Calculated properties

Compound	Space group	Method	Electron band mass [m0]
Zn₅CdBe₂S₄Te₄	#8	PBEsol	0.16